First-principles data

trigonal Ta3NbTi2C6 [P3m1], manganese on the titanium site (site 1 of 2), on 1 of 8 sublattice sites by DFT-PBEsol => DOS within ~0.4 eV of E_F 0.338 states/eV per atom, spin polarization near E_F -2.64 %, total magnetic moment per cell 1.607 μB, largest atomic spin magnetic moment 1.852 μB